normal spinel MgAl₂O₄ by r2SCAN+rVV10 -> E_form -3.30 eV/atom; vs experimental value: formation enthalpy = -552.6 kcal/mol (spinel, 298.15 K, equilibrium)
Li4Cu3Ni3Te2O16 (C2) by r²SCAN -> E_form -1.28 eV/atom
InVO₂ (C2/m) by r²SCAN -> E_form -2.00 eV/atom
MnAl₂Si (P4₂nm) by r²SCAN -> E_form -0.11 eV/atom
Hg2GeTe4 (I-4) by r2SCANh -> E_form -0.18 eV/atom
Ca₂GeO₄ (Pbam) by HSE06 -> E_form -2.50 eV/atom
Zr₃GaC (Cmcm) by r²SCAN -> E_form -0.78 eV/atom
Sc₂Pd (Fd3̄m) by r2SCAN+rVV10 -> E_form -0.66 eV/atom
SmCrO₄Br (C2/m) by r2SCAN+rVV10 -> E_form -2.46 eV/atom
inverse spinel MgIn₂O₄ (Imma) by r²SCAN -> E_form -2.14 eV/atom
Li₂CuCo₂O₆ (C2/m) by r2SCAN+U -> E_form -1.30 eV/atom
BeCdGe₂As₄ (I4̄) by r²SCAN -> E_form -0.16 eV/atom
2H delafossite CuCoO₂ by r2SCAN+U+rVV10 -> E_form -1.04 eV/atom
Y2Sc2Ga2O (I4/mmm) by r²SCAN -> E_form -1.46 eV/atom
ZnFeCrO₄ spinel (Imma) by r2SCAN+rVV10 -> E_form -2.01 eV/atom
ZrCuAl₂ (P4/mmm) by r²SCAN -> E_form -0.44 eV/atom
LiGe3Te4 (Amm2) by r2SCAN+rVV10 -> E_form -0.22 eV/atom
Pb4GeTe5 (R-3m) by optB86b-vdW -> E_form -0.31 eV/atom
MnFe₆Ge₆ (P6/mmm) by r²SCAN -> E_form -0.04 eV/atom
InAl₂As₃ (Cc) by r2SCAN+rVV10 -> E_form -0.52 eV/atom
Ag₂InAlSe₄ (I4̄) by HSE06+D3 -> E_form -0.59 eV/atom
InGaN₂ (Pmc2₁) by HSE06 -> E_form -0.21 eV/atom
Sc5SiTe5 (Cm) by r²SCAN -> E_form -1.30 eV/atom
Y₃GaO₆ (Ia3̄) by r²SCAN -> E_form -3.31 eV/atom